crystal & space group & case & theory & remark & formation enthalpy [eV] \\
\hline
lacunar spinel GaNb$_4$Se$_8$ & - & neutral vacancy on the Se sublattice (4-fold site), 26-atom cell, from the pure elements & PBE & doubtful: it includes the strain energy of another functional's geometry & 2.3 \\
Bi2SO5 & Aem2 & neutral O interstitial, 32-atom cell, from the pure elements & vdW-DF-cx & doubtful: it includes the strain energy of another functional's geometry & 0.8 \\
ZrTa$_5$C$_6$ & #164 & neutral vacancy on the C sublattice (site 3 of 3), 36-atom cell, from the pure elements & r2SCAN & doubtful & 0.3 \\
silica (SiO$_2$) & #140 & neutral vacancy on the Si sublattice, 24-atom cell, Si-rich & LDA & doubtful: it includes the strain energy of another functional's geometry & 14.3 \\
gamma-germanium nitride & - & neutral vacancy on the N sublattice, 28-atom cell, N-rich & PBEsol & - & 2.4 \\
magnesium titanate (MgTiO$_3$) & #12 & neutral vacancy on the O sublattice (5-fold site), 30-atom cell, from the pure elements & r2SCAN & - & 6.6 \\
Zn$_2$SSe & #156 & neutral vacancy on the Zn sublattice (next to 1 S and 3 Se), 36-atom cell, from the pure elements & PBE+D3(BJ) & doubtful: it includes the strain energy of another functional's geometry & 2.8 \\
Mo3ReS7Te & P3m1 & neutral S vacancy (site 5 of 7), 36-atom cell, from the pure elements & r2SCAN+D3(BJ) & - & 3.3 \\
Li$_2$Si & #166 & neutral vacancy on the Si sublattice, 24-atom cell, Si-rich & PBE & doubtful: it includes the strain energy of another functional's geometry & 1.1 \\
Fe$_2$Co$_3$Ni$_3$ & #115 & neutral H interstitial defect, 32-atom cell, from the pure elements & MACE-MPA-0 (machine-learned potential) & - & 0.1 \\
Hf$_2$ZrSe$_3$Te$_3$ & #156 & neutral vacancy on the Te sublattice (site 3 of 3), 36-atom cell, from the pure elements & PBE+D3(BJ) & - & 3.2 \\
vanadium disulfide (VS$_2$) & - & neutral vacancy on the S sublattice in a sheet, 36-atom cell, V-rich & SevenNet-l3i5 (machine-learned potential) & - & -0.3 \\